[RPBE] the Σ13 (320)[001] symmetric tilt grain boundary in fcc Rh (remark: the same calculation in r2SCAN missed its lab check): γGB = 1.380 J/m²
[RPBE] the Σ99 (771)[1-10] symmetric tilt grain boundary in fcc Cu (remark: the same calculation in r2SCAN missed its lab check): γGB = 0.567 J/m²
[DFT (PBEsol)] Σ37 (743)[-111] symmetric tilt grain boundary in CsCl-type NiAl (remark: not checked against measurements; a lower structure may exist; may depend on the cell's size): γGB = 0.916 J/m²
[r2SCAN meta-GGA] Σ89 (13 3 0)[001] symmetric tilt grain boundary in bcc Mo (remark: this method missed its lab check): γGB = 2.102 J/m², area-normalised excess volume = 0.23 Å
[r2SCAN meta-GGA] Σ5 (310)[001] symmetric tilt grain boundary in rock-salt TaC (remark: not checked against measurements): γGB = 2.059 J/m², area-normalised excess volume = 1.33 Å
[r2SCAN meta-GGA] Σ51 (117)[1-10] symmetric tilt grain boundary in fcc Al (remark: this method missed its lab check): γGB = 0.605 J/m², area-normalised excess volume = 0.32 Å
[r2SCAN meta-GGA] RuAl grain boundary (CsCl prototype, asymmetric tilt, rotation axis [110], rotation angle 24.7°, GB planes (-6 6 5)/(-7 7 1)) (remark: not checked against measurements): γGB = 1.69 J/m²
[RPBE] Σ65 (740)[001] symmetric tilt grain boundary in fcc Ir (remark: the same calculation in r2SCAN missed its lab check): γGB = 1.762 J/m²